Crystal & Space group & Case & Method & Remark & Formation energy [eV] \\
\hline
RhAl$_6$Ge$_2$ & P31m, #157 & neutral rhodium-on-germanium antisite ($\mathrm{Rh_{Ge}}$), 54-atom cell, from the pure elements & r2SCAN & - & -2.5 \\
KNaPdS$_2$ & Cmc2$_1$, #36 & neutral sodium vacancy ($\mathrm{V_{Na}}$), 50-atom cell, from the pure elements & PET-OMat-S (machine-learned potential) & - & 1.8 \\
K$_2$ZnF$_4$ & I4/mmm, #139 & neutral zinc vacancy ($\mathrm{V_{Zn}}$), 35-atom cell, from the pure elements & HSE06 & doubtful: it includes the strain energy of another functional's geometry & 10.0 \\
In$_3$GaAl$_2$As$_6$ & Cm, #8 & neutral aluminum-on-indium antisite ($\mathrm{Al_{In}}$) (site 1 of 3), 36-atom cell, from the pure elements & r2SCAN & - & -0.5 \\
Cs$_2$NaWF$_6$ & Fm$\bar{3}$m, #225 & neutral fluorine vacancy ($\mathrm{V_{F}}$), 30-atom cell, from the pure elements & r2SCAN & - & 5.6 \\
Pb$_2$AlTaO$_6$ & R$\bar{3}$, #148 & neutral tantalum-on-lead antisite ($\mathrm{Ta_{Pb}}$), 40-atom cell, from the pure elements & HSE06 & doubtful: it includes the strain energy of another functional's geometry & 2.9 \\
Ba$_4$As & I4/m, #87 & neutral barium interstitial ($\mathrm{Ba_{i}}$), 25-atom cell, Ba-rich & WC & doubtful: it includes the strain energy of another functional's geometry & 1.3 \\
In$_2$AlP$_3$ & C222, #21 & neutral phosphorus vacancy ($\mathrm{V_{P}}$) (next to 1 Al and 3 In), 24-atom cell, from the pure elements & optB88-vdW & doubtful: it includes the strain energy of another functional's geometry & 2.4 \\
Cu4GaTe5 & Cm & neutral Te vacancy (site 3 of 5), 30-atom cell, from the pure elements & r²SCAN+SOC & doubtful: it includes the strain energy of another functional's geometry & 1.5 \\
MgMnBi$_2$S$_4$Br$_2$ & C2/m, #12 & neutral bromine vacancy ($\mathrm{V_{Br}}$), 30-atom cell, from the pure elements & r2SCAN & not the ground state & 3.4 \\
HgZn$_4$S$_2$Te$_3$ & Cm, #8 & neutral sulfur-on-tellurium antisite ($\mathrm{S_{Te}}$) (next to 1 Hg and 3 Zn), 30-atom cell, from the pure elements & AM05 & doubtful: it includes the strain energy of another functional's geometry & -0.6 \\
In6Ga2P3As5 & P1 & neutral Ga-on-P antisite (next to 2 Ga and 2 In), 32-atom cell, from the pure elements & r2SCAN & - & 2.1 \\